formula  space group  case  method  remark  result
trigonal Mg2Ga2SeS4  P-3m1, No. 164  hydrogen interstitial defect  HSE  -  transition level above valence band (+1/-1) 1.01 eV; transition level below conduction band (+1/-1) 0.33 eV
tetragonal ordered Cd0.5Zn0.5Te  I-42d, No. 122  native cadmium interstitial  HSE  further charges may be stable  transition level above valence band (+2/+1) 1.24 eV; transition level below conduction band (+2/+1) 0.63 eV; transition level above valence band (+1/0) 1.54 eV; transition level below conduction band (+1/0) 0.34 eV
monoclinic Bi4Ti3O12  -  substitutional nitrogen impurity at the oxygen site, site 2a at 0.36 0.48 1.0  HSE  -  transition level above valence band (+3/+2) 0.85 eV; transition level below conduction band (+3/+2) 2.99 eV
orthorhombic Li5AlO4  Pbca, No. 61  oxygen vacancy, site 8c at 0.23 0.24 0.75  HSE  further charges may be stable  transition level above valence band (+2/+1) 2.61 eV; transition level below conduction band (+2/+1) 4.01 eV; transition level above valence band (+1/0) 3.61 eV; transition level below conduction band (+1/0) 3.02 eV